Calculated properties

- W substituting for Ni in amorphous Ni₆₀Nb₄₀, mean of the per-site values: r2SCAN meta-GGA (remark: this method missed its lab check; a learned potential made the glass; only 1 site gave a value; sites were chosen for an easy hop of the host's atom) Ea(vacancy hop) − Ea(Ni self-hop), from barrier difference minus vacancy binding -0.01 eV
- Ru substituting for Ni in amorphous Ni₅₀Ta₅₀, mean of the per-site values: r2SCAN meta-GGA (remark: this method missed its lab check; a learned potential made the glass; only 2 sites gave a value; sites were chosen for an easy hop of the host's atom) Ea(vacancy hop) − Ea(Ni self-hop), from barrier difference minus vacancy binding -0.39 eV
- Al substituting for Ni in amorphous Ni₅₀Zr₅₀, mean of the per-site values: r2SCAN meta-GGA (remark: this method missed its lab check; a learned potential made the glass; some hops differ from the host atom's; only 2 sites gave a value; sites were chosen for an easy hop of the host's atom) Ea(vacancy hop) − Ea(Ni self-hop), from barrier difference minus vacancy binding -0.20 eV
- Al on Ni's site in amorphous Ni55W45, mean over sites: PBEsol on r2SCAN geometries (remark: the same calculation in r2SCAN missed its lab check; a learned potential made the glass; only 1 site gave a value; sites were chosen for an easy hop of the host's atom) Ea(vacancy hop) − Ea(Ni self-hop), from barrier difference minus vacancy binding -0.38 eV
- Ir substituting for Ni in amorphous Ni₅₀Zr₅₀, mean of the per-site values: PBEsol on r2SCAN geometries (remark: the same calculation in r2SCAN missed its lab check; a learned potential made the glass; only 2 sites gave a value; sites were chosen for an easy hop of the host's atom) Ea(vacancy hop) − Ea(Ni self-hop), from barrier difference minus vacancy binding -0.07 eV